Calculated properties

compound & space group & theory & result \\
\hline
tetragonal Ir4NiY2Ge3 & P-4m2, tetragonal & r2SCAN & Y 4d projected DOS at the Fermi level (states/eV per Y atom) 0.48; Ni 3d projected DOS at the Fermi level (states/eV per Ni atom) 0.93; Ir 5d projected DOS at the Fermi level (states/eV per Ir atom) 0.40; Ge 4s projected DOS at the Fermi level (states/eV per Ge atom) 0.053; Ge 4p projected DOS at the Fermi level (states/eV per Ge atom) 0.27 \\
cubic Mn4MgS8 & F-43m, cubic & r2SCAN & Mn 3d projected DOS at the Fermi level (states/eV per Mn atom) 0.35; S 3p projected DOS at the Fermi level (states/eV per S atom) 0.31 \\